With GFN1-xTB (tight binding), we obtain for Si substituting for P (site 5 of 5) in B6P5As in Cm (20% Si) a theoretical widest gap near the Fermi level of 1.427 eV and a theoretical gap between filled and empty levels of 0.000 eV.
With SCAN, we obtain for Sc2YN3 in P-3m1 a theoretical widest gap near the Fermi level of 0.365 eV and a theoretical gap between filled and empty levels of 0.365 eV.
With DFT (r2SCAN), we obtain for Cl substituting for S in Cd2SSe in P3m1 (25% Cl) a theoretical widest gap near the Fermi level of 1.069 eV and a theoretical gap between filled and empty levels of 0.000 eV.
Calculations on strontium carbide-II in C2/c with DFT (PBE) yield a theoretical widest gap near the Fermi level of 2.298 eV and a theoretical gap between filled and empty levels of 2.298 eV.